Simulation summary

With r²SCAN, we obtain for Mg4ZnS2Se3 in Imm2, #44 a formation energy of -1.4 eV per atom.
Calculations on Ge3Sn11 in R3m with GGA-PBEsol yield a formation energy of 0.0 eV per atom.
Calculations on YPt2Ag in I4/mmm with r²SCAN yield a formation energy of -0.8 eV per atom.
With PET-MAD-S 1.6 (machine-learned potential), we obtain for NbAsS in Immm, #71 a formation energy of -0.9 eV per atom.
Calculations on Pb3GeO8 in R-3, #148 with MS2 yield a formation energy of -1.1 eV per atom.
Calculations on ordered Ga0.5Al0.5Sb in P2/m, #10 with SCAN+rVV10 (remark: doubtful: it includes the strain energy of another functional's geometry) yield a formation energy of 0.0 eV per atom.
With LDA, we obtain for Ta6AgAu3 in Amm2, #38 (remark: doubtful: it includes the strain energy of another functional's geometry) a formation energy of -0.1 eV per atom.
Calculations on Ta2PtCu3 in R-3m, #166 with r²SCAN yield a formation energy of -0.1 eV per atom.
Calculations on CsLaIn2I6 in R3, #146 with PET-OMAD-S+D3(BJ) (machine-learned potential) yield a formation energy of -1.3 eV per atom.
With GGA-PBEsol, we obtain for BaAu2PbTe4 in I222, #23 (remark: doubtful: it relaxed to a cell whose proportions differ from the given one's by over 8%) a formation energy of -0.4 eV per atom.
Calculations on Sr2IrCoSi2 in P-4m2, #115 with AM05 (remark: doubtful: it includes the strain energy of another functional's geometry) yield a formation energy of -0.6 eV per atom.
Calculations on Nb2NiSi2 in P4/mbm with LDA yield a formation energy of -0.6 eV per atom.
Calculations on MgSc2Ru in P4/mmm, #123 with SCAN yield a formation energy of -0.5 eV per atom.
With SevenNet-0 (machine-learned potential), we obtain for CrAlGa3 in R-3m a formation energy of -0.1 eV per atom.
With MACE-MPA-0 (machine-learned potential), we obtain for LuScTi4Co6 in I4/mmm a formation energy of -0.4 eV per atom.
With optB86b-vdW, we obtain for SrMgZn2H7F in Amm2 (remark: doubtful: it includes the strain energy of another functional's geometry) a formation energy of -0.4 eV per atom.